We ran r2SCAN on a neutral vacancy on the copper sublattice in NaCuAs (space group P6_3/mmc) (24-site supercell) (remark: doubtful) and found that its DOS near E_F (about ±0.4 eV) is 0.560 states/eV per atom.
When InAlN2 (space group R3m) is calculated with HSE06@PBE, the calculated band gap E_g is 1.8 eV. In experiments on Al0.5In0.5N (alloy, wurtzite, P63mc), the optical gap is 2.56 eV (film, sputtered on sapphire, degenerate n-type 10^20-10^21 cm-3, Burstein-Moss shifted).
When a neutral Si vacancy in Y3Si2F (space group P-4m2) (24-atom cell) is calculated with PBEsol, the DOS near E_F (about ±0.4 eV) is 0.739 states/eV per atom.
When fluorine incorporated on the oxygen sublattice (next to 4 Be) in Be3CuO4 (space group Amm2) (on 1 of 16 sublattice sites) is calculated with PBE, the substitutional energy is -1.5 eV.
We ran rev-vdW-DF2 on a 2D sheet of TaSnS3Se (space group Pm) (number of layers: 2) and found that its DOS near E_F (about ±0.2 eV) is 0.389 states/eV per atom.
We ran PBE on a (10-10) thin film of Ta2C (with a thickness of about 8 Å) and found that its unit cell dimension a is 3.123 Å, its lattice parameter b is 4.964 Å, its ⟨d_NN⟩ is 2.151 Å and its vertical height h between the lowest and highest atoms is 6.756 Å.
When a 2D sheet of W5S6Se4 (space group Cm) (number of layers: 2) is calculated with r2SCAN (remark: doubtful), the valence band maximum below the vacuum level is 5.3 eV.
When HfZrS4 (space group C2/m) is calculated with PBE+D3(BJ), the mean interlayer spacing ⟨d⟩ is 5.736 Å.
We ran PBE on tantalum incorporated on the tungsten sublattice in WO3 (space group Im-3) (on 1 of 8 sublattice sites) and found that its unit cell dimension a is 7.698 Å, its mean dopant-site bond length (CN = 6) is 1.969 Å and its volume change per atom is 1.203 %.
When scheelite-type YVO4 (001) (space group I4_1/a) (8.5 Å thick film) is calculated with PET-MAD-S 1.6 (machine-learned potential), the γ_surf is 0.8 J/m².
When Ga3As2Sb (100) (space group C2) (18.5 Å thick film) is calculated with HSE06@PBE, the EA is 3.8 eV.
When a (010) film of TaWMo (about 14 Å thick (on the ordered crystal's own axes), with Re for the outermost Mo) is calculated with AM05, the DOS near E_F (about ±0.2 eV) is 0.570 states/eV per atom.